MACE-MPA-0 (machine-learned potential) run on eta-AuSn4 (Ccce), -0.5% biaxial strain in the (001) plane finished: strain energy per atom = 0.277 meV atom⁻¹, direction-averaged in-plane stress σip (positive for tension) = -0.345 GPa
PBEsol run on HfZrV2Si4 (Pmmm) finished: atomic volume = 14.9 Å3/atom
PBEsol run on Zr3Se (P6322) finished: calculated electronic band gap = 0.00 eV
PBEsol run on CoCuSi2 (Pmn2_1), lattice parameters set to CoCuGe2 values finished: mean density of states in a window of roughly ±0.2 eV centred on EF = 0.471 states/eV per atom
GFN1-xTB (tight binding) run on CSi9 (I-4m2) (remark: doubtful: the gap is so narrow that the bands may be crossed or inverted) finished: calculated minimum vertical band gap = 0.098 eV
PBEsol run on HfZrN2 (Fdd2) finished: mean density of states in a window of roughly ±0.4 eV centred on EF = 0.254 states/eV per atom, total-energy difference E − E(ordered P-6m2) = 0.584 meV atom⁻¹
PET-OMat-S (machine-learned potential) run on Co3Ni2Si10 (R-3m), ε_[1-100] = -1%, uniaxial finished: atomic volume = 12.9 Å3/atom
GW (G₀W₀@PBE) run on tetragonal zirconia finished: calculated electronic band gap = 5.51 eV [measured: band gap 5.8 eV (tetragonal)]
PBE run on BaSrTi2O6 (P4/mmm), +1.5% biaxial strain in the (100) plane, other dimensions held finished: conduction-band effective mass = 0.57 m0
PBEsol run on Li2FeO3 (C2/m) finished: a = 4.864 Å, b-axis lattice constant = 8.416 Å, c lattice constant = 4.951 Å, density = 4.091 g/cc, mean nearest-neighbor separation = 1.922 Å, β angle of the conventional unit cell = 109.4 °
LDA run on Y3ScGa2N6 (Pmmm), lattice parameters set to Y3ScIn2N6 values finished: mean density of states in a window of roughly ±0.4 eV centred on EF = 0.140 states/eV per atom
MACE-MPA-0 (machine-learned potential) run on Li2Fe3TeO8 (P6_3mc), (0001) plane strained biaxially by +3% finished: atomic volume = 11.6 Å3/atom